DFT results

## InGaAl4Sb6 (space group Pm, #6), In-site Tl, 1 in 4
HSE results
remark: doubtful: it includes the strain energy of another functional's geometry
substitution energy E_sub: 0.69 eV

## IrO2 (space group P42/mnm), P substituting for Ir, 1 in 8
GGA-PBEsol results
substitution energy E_sub: -1.88 eV

## hexagonal YGaO3 (space group P63cm, #185), O-site S (site 3 of 4), 1 in 18
SevenNet-l3i5 (machine-learned potential) results
substitution energy E_sub: 3.34 eV

## Au3Zn (space group P-6m2), Cd substituting for Zn, 1 in 9
GGA-PBEsol results
substitution energy E_sub: 0.33 eV

## Ga3Al2BAs6 (space group P1, #1), Al-site Hg (site 1 of 2), 1 in 4
r²SCAN results
substitution energy E_sub: 2.15 eV

## MgHg2Zn2Te5 (space group I-4m2), Au substituting for Mg, 1 in 5
r²SCAN results
substitution energy E_sub: 2.65 eV

## In3N2P (space group Cmc21, #36), In-site Mg (site 3 of 3), 1 in 12
PET-MAD-S 1.6 (machine-learned potential) results
substitution energy E_sub: -0.53 eV

## Au2Cu (space group I4/mmm), Ag substituting for Au, 1 in 18
PET-MAD-S 1.6 (machine-learned potential) results
substitution energy E_sub: 0.08 eV

## L10 VIr (space group P4/mmm, #123), vanadium-site Zn, 1 in 16
SG4 results
remark: doubtful: it includes the strain energy of another functional's geometry
substitution energy E_sub: 0.71 eV

## SrLaAuSTe2 (space group Cmcm, #63), Sr-site K, 1 in 6
HSE results
remark: doubtful: it includes the strain energy of another functional's geometry
substitution energy E_sub: 2.45 eV

## corundum-type gallium oxide, O-site Br, 1 in 24
GGA-PBEsol results
substitution energy E_sub: 6.58 eV

## Nb5Se4 (space group I4/m, #87), Nb-site Ti (7-fold site), 1 in 15
GGA-PBEsol results
substitution energy E_sub: -0.91 eV